Task: estimate the HSE06 ΔSCF on r2SCAN+rVV10 geometries result for a Si atom (in C2H7O3Si; bonded to 3 O, and to O of the surface) of the adsorbed product of the step O-Si(nPr)(OMe)2* + H2O → O-Si(OH)(OMe)2* + C3H8 (earlier: Si(nPr)(OMe)3 binds at O-H and loses OMe as MeOH) on silanol-terminated SiO2 (α-cristobalite, (101) face) with 4.9 single ≡Si–OH sites per nm² (adsorption density 0.61 nm⁻²) (remark: not checked against measurements; the product may have lower forms).
Answer: core-level Si 2p3/2 binding-energy shift (relative to Si bonded to 3 O and C in gaseous Si(nPr)(OMe)3) 1.23 eV

Task: estimate the HSE06 ΔSCF on r2SCAN+rVV10 geometries result for a Si atom (bonded to C and 3 Cl, and to O of the surface) of intact adsorbed Si(nPr)Cl3 on amorphous Al2O3 surface with OH at an areal density of 7.2 nm⁻² (adsorption density 0.90 nm⁻²) (remark: not checked against measurements; one small patch, and a learned potential made the glass; the surface is metastable, as it has a lower form; at best metastable, as a reacted form is lower; a bond of the surface opens).
Answer: core-level Si 2p3/2 binding-energy shift (relative to Si bonded to C and 3 Cl in gaseous Si(nPr)Cl3) -0.89 eV

Task: estimate the r2SCAN ΔSCF on r2SCAN+rVV10 geometries result for a Si atom (in C3H7ClSi; bonded to C and Cl, and to O and Ru of the surface) of reacted Si(nPr)Cl3 (split into C3H7ClSi (on O and Ru) and 2 × Cl (on Ru)) on Ru(0001)-(2×2) with 0.25 ML of O in hcp sites (adsorption density 0.99 nm⁻²) (remark: not checked against measurements; other products may be lower).
Answer: core-level Si 2p3/2 binding-energy shift (relative to Si bonded to C and 3 Cl in gaseous Si(nPr)Cl3, after adding the adsorbate-free surface's work function) -3.47 eV, initial-state part of the Si 2p3/2 shift (relative to Si bonded to C and 3 Cl in gaseous Si(nPr)Cl3, after adding the adsorbate-free surface's work function) -0.88 eV and final-state (screening) part of the Si 2p3/2 shift (relative to Si bonded to C and 3 Cl in gaseous Si(nPr)Cl3, after adding the adsorbate-free surface's work function) -2.59 eV

Q: What does HSE06 ΔSCF on r2SCAN+rVV10 geometries give for a Si atom (in C5H13O2Si; bonded to 2 O and C, and to 2 O of the surface) of the adsorbed product of the step O-H* + Si(nPr)(OMe)3 → O-Si(nPr)(OMe)2* + MeOH on hydroxylated monoclinic HfO2(-111) surface (2.3 terminal OH/nm², 2.3 bridging OH/nm²) (adsorption density 0.76 nm⁻²) (remark: not checked against measurements; the product may have lower forms)?
A: The core-level Si 2p3/2 binding-energy shift (relative to Si bonded to 3 O and C in gaseous Si(nPr)(OMe)3) is -0.32 eV.

Task: estimate the PBEsol ΔSCF on r2SCAN+rVV10 geometries result for a Si atom (bonded to 2 H and 2 N, and to 2 Ni of the surface) of intact adsorbed SiH2(NMe2)2 on pristine NiSi(010) in the Pnma setting with b as the smallest lattice parameter (adsorption density 0.89 nm⁻²) (remark: not checked against measurements; the thin slab distorts; the surface is metastable, as it has a lower form).
Answer: core-level Si 2p3/2 binding-energy shift (relative to Si bonded to 2 H and 2 N in gaseous SiH2(NMe2)2, after adding the adsorbate-free surface's work function) -0.46 eV

Q: What does HSE06 ΔSCF on r2SCAN+rVV10 geometries give for a Si atom (in C3H9OSi; bonded to O and 3 C) of reacted SiMe3(OMe) (split into C3H9OSi (on Si) and CH3 (on Si)) on bare Si(100) p(2×2) surface with tilted dimers (adsorption density 0.85 nm⁻²) (remark: not checked against measurements; other products may be lower)?
A: The core-level Si 2p3/2 binding-energy shift (relative to Si bonded to O and 3 C in gaseous SiMe3(OMe)) is -0.38 eV.

Q: What does RPBE ΔSCF on r2SCAN+rVV10 geometries give for a Si atom (in C2H6ClSi; bonded to 2 C and Cl, and to Ir of the surface) of reacted SiMe2Cl2 (split into C2H6ClSi (on Ir) and Cl (on Ir)) on pristine Ir(111) (adsorption density 0.98 nm⁻²) (remark: not checked against measurements; other products may be lower)?
A: The core-level Si 2p3/2 binding-energy shift (relative to Si bonded to 2 C and 2 Cl in gaseous SiMe2Cl2, after adding the adsorbate-free surface's work function) is -2.53 eV.

Q: What does r2SCAN ΔSCF on r2SCAN+rVV10 geometries give for a Si atom (bonded to 4 O, and to O of the surface) of intact adsorbed Si(OEt)4 on pristine am-InGaZnO4 surface (adsorption density 0.86 nm⁻²) (remark: not checked against measurements; one small patch, and a learned potential made the glass; at best metastable, as a reacted form is lower)?
A: The core-level Si 2p3/2 binding-energy shift (relative to Si bonded to 4 O in gaseous Si(OEt)4) is 0.72 eV, the initial-state part of the Si 2p3/2 shift (relative to Si bonded to 4 O in gaseous Si(OEt)4) is 1.93 eV and the final-state (screening) part of the Si 2p3/2 shift (relative to Si bonded to 4 O in gaseous Si(OEt)4) is -1.21 eV.

Q: What does r2SCAN ΔSCF on r2SCAN+rVV10 geometries give for a Si atom (in C5H15N2Si; bonded to 2 N and C, and to N of the surface) of the adsorbed product of the step N-H* + SiMe2(NMe2)2 → N-SiMe(NMe2)2* + CH4 on β-Si3N4(0001) with 6.0 NH2 and 6.0 NH per nm² (coverage 0.67 per nm²) (remark: not checked against measurements; the product may have lower forms)?
A: The core-level Si 2p3/2 binding-energy shift (relative to Si bonded to 2 N and 2 C in gaseous SiMe2(NMe2)2) is -0.91 eV, the initial-state part of the Si 2p3/2 shift (relative to Si bonded to 2 N and 2 C in gaseous SiMe2(NMe2)2) is 0.01 eV and the final-state (screening) part of the Si 2p3/2 shift (relative to Si bonded to 2 N and 2 C in gaseous SiMe2(NMe2)2) is -0.92 eV.

Q: What does PBEsol ΔSCF on r2SCAN+rVV10 geometries give for a Si atom (in Cl2HSi; bonded to H and 2 Cl, and to O of the surface) of reacted SiHCl3 (split into Cl2HSi (on O and Zr) and Cl (on Zr)) on bare m-ZrO2(-111) surface (adsorption density 0.75 nm⁻²) (remark: not checked against measurements; other products may be lower)?
A: The core-level Si 2p3/2 binding-energy shift (relative to Si bonded to H and 3 Cl in gaseous SiHCl3) is -1.39 eV.

Q: What does PBEsol ΔSCF on r2SCAN+rVV10 geometries give for a Si atom (in C3H9Si; bonded to 3 C, and to S of the surface) of the adsorbed product of the step S-H* + SiMe3(NMe2) → S-SiMe3* + HNMe2 on Ge(100)-(2×1) with every dimer capped by one SH and one H, the SH groups aligned on one side of the row (adsorption density 0.78 nm⁻²) (remark: not checked against measurements; the product may have lower forms)?
A: The core-level Si 2p3/2 binding-energy shift (relative to Si bonded to N and 3 C in gaseous SiMe3(NMe2)) is -0.48 eV.

Q: What does r2SCAN ΔSCF on r2SCAN+rVV10 geometries give for a Si atom (in C2H8NSi; bonded to 2 H and N, and to O of the surface) of reacted SiH3(NMe2) (split into C2H8NSi (on Mo and O) and H (on Mo)) on Mo(110) surface with a 1/2 ML (2×1) oxygen overlayer in threefold sites (adsorption density 0.89 nm⁻²) (remark: not checked against measurements; other products may be lower)?
A: The core-level Si 2p3/2 binding-energy shift (relative to Si bonded to 3 H and N in gaseous SiH3(NMe2), after adding the adsorbate-free surface's work function) is 0.20 eV, the initial-state part of the Si 2p3/2 shift (relative to Si bonded to 3 H and N in gaseous SiH3(NMe2), after adding the adsorbate-free surface's work function) is 2.32 eV and the final-state (screening) part of the Si 2p3/2 shift (relative to Si bonded to 3 H and N in gaseous SiH3(NMe2), after adding the adsorbate-free surface's work function) is -2.12 eV.

Task: estimate the RPBE ΔSCF on r2SCAN+rVV10 geometries result for a Si atom (bonded to 3 C and Cl) of intact adsorbed SiMe3Cl on clean RuAl(110) surface (adsorption density 1.00 nm⁻²) (remark: not checked against measurements; at best metastable, as a reacted form is lower; the hole is probably overscreened in this small cell).
Answer: core-level Si 2p3/2 binding-energy shift (relative to Si bonded to 3 C and Cl in gaseous SiMe3Cl, after adding the adsorbate-free surface's work function) -0.85 eV